Calculated properties

thermal ALD of RhAl on Al/Rh-terminated RhAl(110) using RhH(PF3)4, AlI3 and H2 in sequence (doses: 10 Pa for 2 s then 100 Pa for 10 s then 100 Pa for 10 s, with 5 s purges) was studied in a mean-field microkinetic model on r²SCAN+rVV10//rev-vdW-DF2 (worse than guessing on published processes) (remark: this model missed its lab check; growth from the precursor alone may be false; unlimited, CVD-like growth from an endless supply of gas, with solid RhP2 favoured), where its net Al gain per ALD cycle at a substrate temperature of 400 °C equals 0.35 atoms/nm² and its net Rh gain per ALD cycle at a substrate temperature of 400 °C equals 0.35 atoms/nm².

Within a mean-field microkinetic model on r²SCAN+rVV10//rev-vdW-DF2 (worse than guessing on published processes), Ti(CH3)Cl3/Al(CH3)3 thermal ALD of Al3Ti (Ti(CH3)Cl3 dosed first) on Al-terminated Al3Ti(110) (doses: 10 Pa for 2 s then 100 Pa for 10 s, with 5 s purges) (remark: this model missed its lab check; the model has no sink for the precursor's carbon, so any that stays limits growth; saturation is unsure, as dense layers rebuild the surface; the cycles deposit an excess of the co-reactant's metal, with solid C favoured; the co-reactant alone keeps depositing its own metal) is found to have a net Al gain per ALD cycle at a substrate temperature of 400 °C of 21 atoms/nm² and a net Ti gain per ALD cycle at a substrate temperature of 400 °C of 0.00 atoms/nm².

Al3Ta thermal ALD (substrate: Al-terminated Al3Ta(110), pulse 1: Ta(N(CH3)2)5, pulse 2: Al(CH3)2Cl, pulse 3: H2) (doses: 10 Pa for 2 s then 100 Pa for 10 s then 100 Pa for 10 s, with 5 s purges) was studied in a mean-field microkinetic model on optB88-vdW//rev-vdW-DF2 (worse than guessing on published processes) (remark: this model missed its lab check; the model has no sink for the precursor's carbon, so any that stays limits growth; saturation is unsure, as dense layers rebuild the surface; no growth of Al3Ta, with solid TaC favoured; that may be false, as this functional puts deposition too far uphill; not yet steady), where its net Al gain per ALD cycle at a substrate temperature of 100 °C equals 0.00 atoms/nm² and its net Ta gain per ALD cycle at a substrate temperature of 100 °C equals 0.00 atoms/nm².

Within a mean-field microkinetic model on optB88-vdW//rev-vdW-DF2 (worse than guessing on published processes), thermal ALD of Al3Sc on Al/Sc-terminated Al3Sc(111) from ScCl3, then Al(CH3)3, then H2 (doses: 10 Pa for 2 s then 100 Pa for 10 s then 100 Pa for 10 s, with 5 s purges) (remark: this model missed its lab check; saturation is unsure, as dense layers rebuild the surface; no growth of Al3Sc, with solid C favoured; that may be false, as this functional puts deposition too far uphill) is found to have a net Al gain per ALD cycle at a substrate temperature of 200 °C of 0.00 atoms/nm², a net Sc gain per ALD cycle at a substrate temperature of 200 °C of 0.00 atoms/nm², a net Al gain per ALD cycle at a substrate temperature of 300 °C of 0.00 atoms/nm² and a net Sc gain per ALD cycle at a substrate temperature of 300 °C of 0.00 atoms/nm².

thermal ALD of CoAl on Al/Co-terminated CoAl(110) from CoCp2, then Al(CH3)2Cl, then H2 (doses: 10 Pa for 2 s then 100 Pa for 10 s then 100 Pa for 10 s, with 5 s purges) was studied in a mean-field microkinetic model on optB88-vdW//rev-vdW-DF2 (worse than guessing on published processes) (remark: this model missed its lab check; the model has no sink for the precursor's carbon, so any that stays limits growth; no growth of CoAl, with solid C favoured; that may be false, as this functional puts deposition too far uphill), where its net Al gain per ALD cycle at a substrate temperature of 200 °C equals 0.00 atoms/nm² and its net Co gain per ALD cycle at a substrate temperature of 200 °C equals 0.00 atoms/nm².

Within a mean-field microkinetic model on RPBE//rev-vdW-DF2 (worse than guessing on published processes), thermal ALD of TiAl on Al-terminated γ-TiAl(110) using sequential pulses of Ti(C6H6)2, Al(CH3)3 and H2 (doses: 10 Pa for 2 s then 100 Pa for 10 s then 100 Pa for 10 s, with 5 s purges) (remark: this model missed its lab check; the model has no sink for the precursor's carbon, so any that stays limits growth; saturation is unsure, as dense layers rebuild the surface; no growth of TiAl, with solid TiC favoured; that may be false, as this functional puts deposition too far uphill) is found to have a net Al gain per ALD cycle at a substrate temperature of 100 °C of 0.00 atoms/nm² and a net Ti gain per ALD cycle at a substrate temperature of 100 °C of 0.00 atoms/nm².

thermal ALD of RuAl on Al-terminated RuAl(100) from [RuCl2(CO)3]2, then Al(CH3CH(CH2)CH3)3 (doses: 10 Pa for 2 s then 100 Pa for 10 s, with 5 s purges) was studied in a mean-field microkinetic model on RPBE//rev-vdW-DF2 (worse than guessing on published processes) (remark: this model missed its lab check; growth from the precursor alone may be false; the model has no sink for the precursor's carbon, so any that stays limits growth; no growth of RuAl, with solid C favoured; that may be false, as this functional puts deposition too far uphill), where its net Al gain per ALD cycle at a substrate temperature of 100 °C equals 0.00 atoms/nm², its net Ru gain per ALD cycle at a substrate temperature of 100 °C equals 0.00 atoms/nm², its net Al gain per ALD cycle at a substrate temperature of 200 °C equals 0.00 atoms/nm² and its net Ru gain per ALD cycle at a substrate temperature of 200 °C equals 0.00 atoms/nm².

Within a mean-field microkinetic model on rev-vdW-DF2 (worse than guessing on published processes), thermal ALD of CuAl2 on Al-terminated θ-CuAl2(001) from [CuCl]3, then Al(C2H5)3 (doses: 10 Pa for 2 s then 100 Pa for 10 s, with 5 s purges) (remark: this model missed its lab check; growth from the precursor alone may be false; saturation is unsure, as dense layers rebuild the surface; self-limited growth, off the film's composition, with solid C favoured; the amount may depend on the film's assumed reach) is found to have a net Al gain per ALD cycle at a substrate temperature of 200 °C of 29 atoms/nm² and a net Cu gain per ALD cycle at a substrate temperature of 200 °C of 30 atoms/nm².

Within a mean-field microkinetic model on r²SCAN+rVV10//rev-vdW-DF2 (worse than guessing on published processes), thermally activated (plasma-free) ALD of IrAl on IrAl(110) exposing both Al and Ir, half-cycles in the order IrCl(CO)3, Al(C2H5)3 (doses: 10 Pa for 2 s then 100 Pa for 10 s, with 5 s purges) (remark: this model missed its lab check; growth from the precursor alone may be false; the model has no sink for the precursor's carbon, so any that stays limits growth; saturation is unsure, as dense layers rebuild the surface; self-limited growth, off the film's composition, with solid C favoured) is found to have a net Al gain per ALD cycle at a substrate temperature of 200 °C of 2.2 atoms/nm², a net Ir gain per ALD cycle at a substrate temperature of 200 °C of 26 atoms/nm², a net Al gain per ALD cycle at a substrate temperature of 300 °C of 0.055 atoms/nm² and a net Ir gain per ALD cycle at a substrate temperature of 300 °C of 16 atoms/nm².

Within a mean-field microkinetic model on r²SCAN+rVV10//rev-vdW-DF2 (worse than guessing on published processes), thermally activated ALD of NiAl by successive exposure of the mixed aluminum/nickel-terminated NiAl(110) surface to Ni(PF3)4, Al(N(CH3)2)3 and H2 (doses: 10 Pa for 2 s then 100 Pa for 10 s then 100 Pa for 10 s, with 5 s purges) (remark: this model missed its lab check; no growth of NiAl, with solid AlN favoured; that may be false, as this functional puts deposition too far uphill) is found to have a net Al gain per ALD cycle at a substrate temperature of 100 °C of 0.00 atoms/nm² and a net Ni gain per ALD cycle at a substrate temperature of 100 °C of 0.00 atoms/nm².